We ran HSE06 hybrid DFT on Cu$_2$Au$_2$Ag (space group C2/c) and found that its enthalpy of formation is -0.04 eV per atom.
We ran r2SCAN meta-GGA on Nb2Mn3Ge (space group R-3m) and found that its enthalpy of formation is -0.19 eV per atom.